At the HSE06 hybrid DFT level, fluorite-type In2Au (+1.8% shear strain between [001] and [110]) shows a theoretical band gap of 0.00 eV. Experiment gives unstrained In2Au (Fm-3m) a band gap of 0 eV (a metal, no gap). According to GGA-PBEsol, CuCo2Nb (No. 139) has a lowest optical phonon at the zone centre (negative if imaginary) of 173.0 cm⁻¹. At the r2SCAN meta-GGA level, Hg2CuTi-type GaFeTi2 shows a lattice constant a of 6.038 Å, a density of 6.679 g/cm³, a mean distance to the nearest neighbour of 2.614 Å, a shortest distance from Fe to its first shell of neighbours of 2.614 Å and a longest distance from Fe to its first shell of neighbours of 2.614 Å. At the MVS level, FeCr3 (No. 63) (-2.4% biaxial strain in the (001) plane, other dimensions held) (remark: doubtful: the cells may be in different spin or electronic states, so their differences needn't come from the stated change) shows a density of states within about 0.2 eV of the Fermi level of 0.864 states/eV per atom. At the HSE06 hybrid DFT level, GaInS3 (No. 169) (-2% biaxial strain in the (0001) plane) shows a strain normal to the (0001) plane of 1.262 %. At the r2SCAN meta-GGA level, ErCsO2 (No. 166) shows a theoretical band gap of 0.00 eV. At the DFT-LDA level, vacancy-ordered double perovskite Rb2SeBr6 (No. 225) shows an electron effective mass of 0.42 electron masses. At the r2SCAN meta-GGA level, Au5Hf3 (No. 123) shows a reflectance at 589 nm of 46.89 %, a refractive index at 589 nm of 3.366, an extinction coefficient at 589 nm of 2.507, a refractive index at 193 nm of 1.827 and an extinction coefficient at 193 nm of 2.535. At the GGA-PBEsol level, CuRu2Co (No. 123) (remark: doubtful) shows a magnetocrystalline anisotropy (positive for an easy axis) of -0.030 meV/atom and a magnetocrystalline anisotropy per volume (positive for an easy axis) of -0.392 MJ/m³. At the HSE06 hybrid DFT level, Ag5Tl3 (C2/m) (remark: doubtful: the cells may differ in a second way, such as a distortion that only some of them made, so their differences needn't come from the stated change) shows a density of states within about 0.2 eV of the Fermi level of 0.235 states/eV per atom. At the TM level, In2ZnNb3 (No. 123) (at 9 GPa) (remark: doubtful) shows a density of states within about 0.2 eV of the Fermi level of 0.402 states/eV per atom. At the PET-OMat-S (machine-learned potential) level, Sb3Al2N3P2 (Cm) shows a bulk modulus of 44 GPa. At the HSE06 hybrid DFT level, Al7GaP2As6 (No. 6) shows a density of 3.597 g/cm³, a mean distance to the nearest neighbour of 2.417 Å, a lattice constant a of 6.887 Å, a lattice constant b of 3.976 Å, a lattice constant c of 13.19 Å and a β of the conventional cell of 100.0 °. According to PBEsol+DMFT, CoZnSe2 (No. 115) has a largest lasting moment of a d shell in the paramagnet of 2.831 μB and a largest instantaneous moment of a d shell of 2.869 μB. At the GGA-PBEsol level, indium monobismuthide (No. 10) (P2/m order with 42% unlike pairs) shows a density of states within about 0.4 eV of the Fermi level of 0.505 states/eV per atom. At the PET-OMat-S (machine-learned potential) level, plumbous oxide (No. 225) shows a longitudinal speed of sound in a polycrystal of 3.666 km/s, a transverse speed of sound in a polycrystal of 1.871 km/s and an elastic Debye temperature of 237.2 K.